First-principles data

Crystal  Space group  Case  Theory  Result
lanthanum zirconium nickel germanide LaZrNi$_{2}$Ge$_{2}$  P$\bar{3}$m1  -  r²SCAN  density of states within about 0.2 eV of the Fermi level 0.516 states/eV per atom; Drude plasma energy (mean over directions) 3.456 eV; Drude plasma energy (in the basal plane) 3.451 eV; Drude plasma energy (along c) 3.465 eV; resistivity times mean free path, ρλ (mean over directions) 19.04 10⁻¹⁶ Ω m²; resistivity times mean free path, ρλ (in the basal plane) 19.74 10⁻¹⁶ Ω m²
gold silver indium antimonide Au$_{2}$AgInSb  P3m1  -  r²SCAN+SOC  density of states within about 0.2 eV of the Fermi level 0.372 states/eV per atom
Hf$_{2}$ZrCu intermetallic  P4/mmm  -  rSCAN  density of states within about 0.2 eV of the Fermi level 0.767 states/eV per atom; mean Fermi velocity 2.842 10⁵ m/s
Y$_{3}$Co$_{2}$Ga intermetallic  P4/mmm  -0.75% (001) biaxial strain  LDA (VWN)  density of states within about 0.2 eV of the Fermi level 0.669 states/eV per atom; spin polarisation near the Fermi level 3.99 %; largest spin moment on one atom 0.571 μB